DFT results

the monoclinic Ca$_3$Ga$_2$O$_6$(010) surface in P2$_1$/c was studied in DFT (r2SCAN), where its γ$_{surf}$ equals 0.96 J m-2. Within DFT (r2SCAN), the tetragonal Ti$_4$NbN$_4$(001) surface in I4/m is found to have a γ$_{surf}$ of 1.64 J m-2. the trigonal NaAlPH(11$\bar{2}$0) surface in P3m1 was studied in DFT (r2SCAN), where its γ$_{surf}$ equals 0.82 J m-2. Within DFT (r2SCAN), the (11-20) surface of YGa2 in P6/mmm is found to have a γ$_{surf}$ of 1.40 J m-2. Within DFT (r2SCAN), the rhombohedral Mg$_2$Sc$_3$CrS$_8$(12$\bar{3}$2) surface in R$\bar{3}$m (remark: may be polar) is found to have a γ$_{surf}$ of 0.91 J m-2. Within r²SCAN+rVV10, the tetragonal Sc$_2$SiSe(100) surface in I4$_1$/amd is found to have a γ$_{surf}$ of 0.89 J m-2. Within DFT (r2SCAN), the triclinic Sr$_3$Al$_3$N$_5$($\bar{1}$11) surface in P$\bar{1}$ is found to have a γ$_{surf}$ of 1.18 J m-2. the tetragonal Fe$_3$Pt$_2$(107) surface in I4/mmm was studied in DFT (r2SCAN), where its γ$_{surf}$ equals 2.12 J m-2. Within DFT (r2SCAN), the defect zinc-blende Si$_3$P$_4$(110) surface is found to have a γ$_{surf}$ of 0.99 J m-2. the orthorhombic Y$_3$Rh(021) surface in Pnma was studied in DFT (r2SCAN), where its γ$_{surf}$ equals 1.09 J m-2. Within DFT (r2SCAN), the B2 DyMg(210) surface is found to have a γ$_{surf}$ of 1.10 J m-2. the orthorhombic Ag$_4$Bi$_2$O$_5$(102) surface in Pnna was studied in DFT (r2SCAN), where its γ$_{surf}$ equals 0.42 J m-2. the orthorhombic TmNiSn(201) surface in Pnma (no spin) was studied in DFT (r2SCAN), where its γ$_{surf}$ equals 1.36 J m-2. the cubic AcPt$_4$Hg(110) surface in F$\bar{4}$3m was studied in DFT (r2SCAN), where its γ$_{surf}$ equals 1.24 J m-2. Within DFT (r2SCAN), the PbSb2O6-type calcium metaantimonate(10$\bar{1}$1) surface in P$\bar{3}$1m is found to have a γ$_{surf}$ of 1.06 J m-2. Within r²SCAN+rVV10, the (021) facet of monoclinic B$_4$C (boron carbide) in Cm (remark: may be polar) is found to have a γ$_{surf}$ of 3.65 J m-2.